First-principles data

Ta3Nb4N7 (P3m1), Bi substituting for Nb (site 2 of 4), 25% Bi; HSE06; calculated energy of the lowest unoccupied state relative to the highest occupied state: 0.000 eV
cadmium monoxide (CdO) (P63mc, no. 186), neutral interstitial H atom, 32 atoms/cell; r2SCAN; calculated energy of the lowest unoccupied state relative to the highest occupied state: 0.000 eV
Ag2HgGeSSe3 (Cm, no. 8); optB88-vdW; calculated energy of the lowest unoccupied state relative to the highest occupied state: 0.039 eV
In6AlP5Sb2 (R3m, no. 160), neutral Sb-site vacancy (next to 1 Al and 3 In), 42 atoms/cell; HSE06 (remark: doubtful: a hybrid seldom loses a moment, so this one has probably kept a false state from its start); calculated energy of the lowest unoccupied state relative to the highest occupied state: 0.000 eV; net spin magnetisation per cell: 0.000 μB; highest spin magnetic moment among all atomic sites: 0.000 μB
In5AlP4Sb2 (Pmm2, no. 25); PBEsol; calculated energy of the lowest unoccupied state relative to the highest occupied state: 0.054 eV
SrBeAsH (P4/nmm, no. 129), neutral As-on-Be antisite, 32 atoms/cell; HSE06; calculated energy of the lowest unoccupied state relative to the highest occupied state: 0.000 eV
Hg7Se2Te5 (Cm, no. 8), neutral Se-site vacancy (site 1 of 2), 42 atoms/cell; HSE06; calculated energy of the lowest unoccupied state relative to the highest occupied state: 0.082 eV
Rb2TeO2F4 (I4/m, no. 87), neutral F-site vacancy, 36 atoms/cell; optB88-vdW; calculated energy of the lowest unoccupied state relative to the highest occupied state: 0.850 eV
Sn7Ge9 (Cm, no. 8); vdW-DF3-opt1; calculated energy of the lowest unoccupied state relative to the highest occupied state: 0.000 eV
InGa5PSb5 (P3m1), neutral Ga vacancy (site 5 of 5), 36-atom cell; vdW-DF2; calculated energy of the lowest unoccupied state relative to the highest occupied state: 0.000 eV
Mo2S2SeTe (R3m, no. 160), P dopant on a S site (site 2 of 2), 25% P doping; HSE06; calculated energy of the lowest unoccupied state relative to the highest occupied state: 0.000 eV
tantalum monophosphide (TaP) (I41md, no. 109), Mn dopant on a Ta site, 5.56% Mn doping; mBEEF (remark: doubtful: the moment doesn't fit the electron count, so bands are partly filled on this k-mesh); calculated energy of the lowest unoccupied state relative to the highest occupied state: 0.000 eV
In5GaN6 (Cm); BEEF-vdW; calculated energy of the lowest unoccupied state relative to the highest occupied state: 0.000 eV
akimotoite (MgSiO3) (R-3), W substituting for Si, 1 in 8; r2SCAN (remark: doubtful: the run may have ended in a false, metastable or unconverged electronic or spin state); calculated energy of the lowest unoccupied state relative to the highest occupied state: 0.000 eV
Cd4Hg3Se3Te4 (Cm, no. 8); PBEsol (remark: doubtful: it relaxed to a cell whose proportions differ from the given one's by over 8%); calculated energy of the lowest unoccupied state relative to the highest occupied state: 0.000 eV
CdHg2Te3 (Pmm2, no. 25); BEEF-vdW; calculated energy of the lowest unoccupied state relative to the highest occupied state: 0.000 eV